Simulation summary

r2SCAN run on RbCu2Zn2As3 [P-4m2, #115] finished: near-Fermi-level density of states (DOS, window half-width ≈ 0.2 eV) = 0.424 states/eV per atom